Simulation summary

Al1 Ru1 in P4/mmm, No. 123 / DFT (r2SCAN) / E_form: -0.72 eV atom⁻¹; vs measured: Al1 Ru1 (Pm-3m): formation enthalpy = -120 kJ/mol
Ca1 O4 Zn3 in R3m, No. 160 / DFT (r2SCAN) / E_form: -1.90 eV atom⁻¹
ZrTaTi2Ge2 in P4mm / DFT-PBEsol / E_form: -0.65 eV atom⁻¹
Cu2 Na1 Se2 Tl1 in P-3m1, No. 164 / DFT (r2SCAN) / E_form: -0.54 eV atom⁻¹
Al2 B2 Co3 in Cmmm, No. 65 / PET-OMat-S (machine-learned potential) / E_form: -0.42 eV atom⁻¹
Au2 Mg3 Sc2 Zn1 in P-4m2, No. 115 / optB86b-vdW (remark: doubtful: it includes the strain energy of another functional's geometry) / E_form: -0.50 eV atom⁻¹
Br1 O1 Y1 in R-3m, No. 166 / MACE-MPA-0+D3(BJ) (machine-learned potential) / E_form: -3.20 eV atom⁻¹
In5C3N in P63mc / DFT-PBEsol / E_form: 0.78 eV atom⁻¹
Cu1 Hf1 Mo1 in P4/nmm, No. 129 / PET-OMat-S (machine-learned potential) / E_form: -0.17 eV atom⁻¹
C2 Nb4 S1 Sn1 in P-6m2, No. 187 / DFT-PBEsol / E_form: -0.75 eV atom⁻¹
Ca1 In1 N1 in P4/nmm, No. 129 / PET-OMAD-S (machine-learned potential) / E_form: -0.62 eV atom⁻¹
Ag2 S1 Sn1 Te3 Zn1 in Cm, No. 8 / optB88-vdW / E_form: -0.28 eV atom⁻¹
C1 In1 Zr2 in R3m, No. 160 / DFT-PBEsol / E_form: -0.77 eV atom⁻¹
H1 Ir1 S1 Se1 in R3m, No. 160 / DFT-PBEsol / E_form: -0.30 eV atom⁻¹
C1 Ta1 V2 in P63/mmc, No. 194 / DFT (r2SCAN) / E_form: -0.35 eV atom⁻¹
As1 Ga2 P1 in Cm, No. 8 / DFT (LDA) / E_form: -0.36 eV atom⁻¹